Crystal & Space group & System & Method & Result \\
\hline
HfSiO$_{4}$ & I4$_{1}$/amd & iron incorporated on the silicon sublattice (Fe$_{Si}$) & r2SCAN & Bader charge on Fe for defect charge state q = +2 1.92 e; Bader charge on Fe for defect charge state q = +1 1.89 e; Bader charge on Fe for defect charge state q = 0 1.84 e; Bader charge on Fe for defect charge state q = -1 1.77 e; Bader charge on Fe for defect charge state q = -2 1.39 e; Bader charge on Fe for defect charge state q = -3 1.04 e \\
B-Ta$_{2}$O$_{5}$ & - & iron incorporated on the tantalum sublattice (Fe$_{Ta}$) & r2SCAN & Bader charge on Fe for defect charge state q = +1 1.99 e; Bader charge on Fe for defect charge state q = 0 1.99 e; Bader charge on Fe for defect charge state q = -1 1.97 e; Bader charge on Fe for defect charge state q = -2 1.92 e; Bader charge on Fe for defect charge state q = -3 1.59 e \\
YAG (Y$_{3}$Al$_{5}$O$_{12}$) & - & iron in an interstitial position (Fe$_{i}$) & r2SCAN & Bader charge on Fe for defect charge state q = +3 1.71 e; Bader charge on Fe for defect charge state q = +2 1.27 e; Bader charge on Fe for defect charge state q = +1 0.74 e; Bader charge on Fe for defect charge state q = 0 0.52 e; Bader charge on Fe for defect charge state q = -1 -0.22 e \\